DFT-PBEsol gives BiYNa<sub>2</sub>Te<sub>4</sub> (P2/m, no. 10) (+1% equibiaxial strain in (100)) a minimum optical phonon frequency ω<sub>min</sub> at the Γ point (imaginary modes negative) of 35.21 cm⁻¹, a mean electronic dielectric constant ε<sub>∞</sub> of 10.01 and an orientationally averaged refractive index in the long-wavelength limit of 3.164. DFT (r2SCAN) gives Nb<sub>3</sub>Zr<sub>4</sub> (I4/mmm, no. 139) a minimum optical phonon frequency ω<sub>min</sub> at the Γ point (imaginary modes negative) of 49.59 cm⁻¹. HSE06+D3(BJ) predicts that PdPtTe<sub>3</sub>S (P3m1, no. 156) has a minimum optical phonon frequency ω<sub>min</sub> at the Γ point (imaginary modes negative) of 55.68 cm⁻¹. CHGNet 0.3.0 (machine-learned potential) gives AlIn<sub>3</sub>N<sub>4</sub> (Pm, no. 6) a minimum optical phonon frequency ω<sub>min</sub> at the Γ point (imaginary modes negative) of 68.15 cm⁻¹. hybrid DFT (HSE06) predicts that In3Ga4P6As (R3m) has a minimum optical phonon frequency ω<sub>min</sub> at the Γ point (imaginary modes negative) of 36.63 cm⁻¹. hybrid DFT (HSE06) gives CdHgBeTe<sub>3</sub> (Imm2, no. 44) a minimum optical phonon frequency ω<sub>min</sub> at the Γ point (imaginary modes negative) of 28.06 cm⁻¹. MACE-MPA-0 (machine-learned potential) gives Pb<sub>2</sub>Co<sub>2</sub>ZrLa (P-3m1, no. 164) a minimum optical phonon frequency ω<sub>min</sub> at the Γ point (imaginary modes negative) of 79.72 cm⁻¹. PET-OMat-S (machine-learned potential) predicts that AgScS<sub>2</sub> (P-42<sub>1</sub>m, no. 113) has a minimum optical phonon frequency ω<sub>min</sub> at the Γ point (imaginary modes negative) of 53.64 cm⁻¹, a lattice thermal conductivity at 300 K, averaged over x, y and z of 1.566 W/m-K, a basal-plane (⊥ c) lattice thermal conductivity at T = 300 K of 1.459 W/m-K, a κ<sub>L</sub>,c(300 K) of 1.781 W/m-K and an average κ<sub>L</sub> at 300 K (isotopically pure) of 1.570 W/m-K. DFT-PBEsol gives CdZnFe<sub>2</sub>Ti<sub>8</sub> (I4/mmm, no. 139) (uniaxial [001] strain of +0.75%) a minimum optical phonon frequency ω<sub>min</sub> at the Γ point (imaginary modes negative) of 104.2 cm⁻¹. DFT (r2SCAN) gives OsSrNa<sub>2</sub>O<sub>6</sub> (Fm-3m, no. 225) a minimum optical phonon frequency ω<sub>min</sub> at the Γ point (imaginary modes negative) of -149.0 cm⁻¹ and a n<sub>e</sub> − n<sub>o</sub> of 0.000. PET-OMAD-S+D3(BJ) (machine-learned potential) predicts that ScAlTe3 (P21/m) has a minimum optical phonon frequency ω<sub>min</sub> at the Γ point (imaginary modes negative) of 22.19 cm⁻¹. HISS gives SnRuIrTi (I-4m2, no. 119) a minimum optical phonon frequency ω<sub>min</sub> at the Γ point (imaginary modes negative) of 139.2 cm⁻¹. DFT-PBEsol predicts that Cu<sub>2</sub>Na<sub>2</sub>SeTe (P-6m2, no. 187) has a minimum optical phonon frequency ω<sub>min</sub> at the Γ point (imaginary modes negative) of 44.72 cm⁻¹. DFT-PBEsol gives Ag2Ga2SeSTe2 (P1) a minimum optical phonon frequency ω<sub>min</sub> at the Γ point (imaginary modes negative) of 27.31 cm⁻¹. DFT (r2SCAN) gives Hf<sub>2</sub>PbSrO<sub>6</sub> (Imm2, no. 44) (uniaxial [001] strain of -2%) a minimum optical phonon frequency ω<sub>min</sub> at the Γ point (imaginary modes negative) of 30.20 cm⁻¹, a mean electronic dielectric constant ε<sub>∞</sub> of 4.908 and an orientationally averaged refractive index in the long-wavelength limit of 2.216. MACE-MPA-0 (machine-learned potential) gives Rb<sub>2</sub>HOCl (P2<sub>1</sub>/m, no. 11) a minimum optical phonon frequency ω<sub>min</sub> at the Γ point (imaginary modes negative) of 41.60 cm⁻¹. r2SCAN+D3(BJ) predicts that BiSbTe2Br2 (Pm) has a minimum optical phonon frequency ω<sub>min</sub> at the Γ point (imaginary modes negative) of 46.80 cm⁻¹. hybrid DFT (HSE06) predicts that NbN (Pm-3m) (on the lattice of NbO) has a minimum optical phonon frequency ω<sub>min</sub> at the Γ point (imaginary modes negative) of 170.5 cm⁻¹. DFT (r2SCAN) gives Zn<sub>2</sub>MgSSe<sub>2</sub> (Cm, no. 8) a minimum optical phonon frequency ω<sub>min</sub> at the Γ point (imaginary modes negative) of 72.04 cm⁻¹, a lattice thermal conductivity at 300 K, averaged over x, y and z of 12.16 W/m-K and an average κ<sub>L</sub> at 300 K (isotopically pure) of 12.71 W/m-K. DFT (r2SCAN) predicts that 10H-SiC (P3m1, no. 156) (at 16 gigapascals) has a minimum optical phonon frequency ω<sub>min</sub> at the Γ point (imaginary modes negative) of 95.01 cm⁻¹, a mean electronic dielectric constant ε<sub>∞</sub> of 6.473, an orientationally averaged refractive index in the long-wavelength limit of 2.544 and a n<sub>e</sub> − n<sub>o</sub> of 0.045. When SiC (3C, F-43m) at ambient pressure is measured, the electronic permittivity is 6.38 (298 K). When SiC (hexagonal (moissanite), P63mc) at ambient pressure is measured, the refractive index is 2.65 (single crystal). When SiC (phase not stated) at ambient pressure is measured, the size of the birefringence is 0.043 (visible). DFT (r2SCAN) gives Cd3S2Se (Pmn21) a minimum optical phonon frequency ω<sub>min</sub> at the Γ point (imaginary modes negative) of 31.58 cm⁻¹, a lattice thermal conductivity at 300 K, averaged over x, y and z of 7.029 W/m-K and an average κ<sub>L</sub> at 300 K (isotopically pure) of 7.187 W/m-K. DFT-PBEsol gives SnGeO<sub>4</sub> (I-4m2, no. 119) (-1% equibiaxial strain in (001)) a minimum optical phonon frequency ω<sub>min</sub> at the Γ point (imaginary modes negative) of 153.5 cm⁻¹, a lattice thermal conductivity at 300 K, averaged over x, y and z of 10.95 W/m-K, a basal-plane (⊥ c) lattice thermal conductivity at T = 300 K of 11.61 W/m-K, a κ<sub>L</sub>,c(300 K) of 9.634 W/m-K and an average κ<sub>L</sub> at 300 K (isotopically pure) of 11.08 W/m-K. MACE-MPA-0 (machine-learned potential) gives A15 IrNb<sub>3</sub> a minimum optical phonon frequency ω<sub>min</sub> at the Γ point (imaginary modes negative) of 70.12 cm⁻¹. DFT (LDA) predicts that Ge<sub>2</sub>Bi<sub>2</sub>S<sub>5</sub> (P-3m1, no. 164) has a minimum optical phonon frequency ω<sub>min</sub> at the Γ point (imaginary modes negative) of -63.28 cm⁻¹. EAM (force field) predicts that CuNiZr<sub>4</sub> (Cmmm, no. 65) has a minimum optical phonon frequency ω<sub>min</sub> at the Γ point (imaginary modes negative) of 77.58 cm⁻¹. DFT-PBEsol predicts that Al<sub>3</sub>GaSbAs<sub>3</sub> (P3m1, no. 156) has a minimum optical phonon frequency ω<sub>min</sub> at the Γ point (imaginary modes negative) of 44.61 cm⁻¹. SevenNet-l3i5 (machine-learned potential) gives Ir<sub>2</sub>TaV<sub>5</sub> (P-4m2, no. 115) a minimum optical phonon frequency ω<sub>min</sub> at the Γ point (imaginary modes negative) of 84.91 cm⁻¹. DFT (r2SCAN) gives Ga2B4As3Sb3 (P3m1) a minimum optical phonon frequency ω<sub>min</sub> at the Γ point (imaginary modes negative) of 50.58 cm⁻¹. DFT-PBEsol predicts that TaIr2Ga (I4/mmm) has a minimum optical phonon frequency ω<sub>min</sub> at the Γ point (imaginary modes negative) of 110.9 cm⁻¹. r2SCAN+D3(BJ) gives TiCl<sub>4</sub> (I-42m, no. 121) a minimum optical phonon frequency ω<sub>min</sub> at the Γ point (imaginary modes negative) of 62.21 cm⁻¹. DFT-PBEsol gives GeSi<sub>5</sub>N<sub>8</sub> (F-43m, no. 216) a minimum optical phonon frequency ω<sub>min</sub> at the Γ point (imaginary modes negative) of 282.9 cm⁻¹, a lattice thermal conductivity at 300 K, averaged over x, y and z of 80.73 W/m-K and an average κ<sub>L</sub> at 300 K (isotopically pure) of 86.13 W/m-K. DFT-PBEsol gives SnHg2TeSSe (P21) a minimum optical phonon frequency ω<sub>min</sub> at the Γ point (imaginary modes negative) of 22.66 cm⁻¹, a mean electronic dielectric constant ε<sub>∞</sub> of 10.93 and an orientationally averaged refractive index in the long-wavelength limit of 3.306.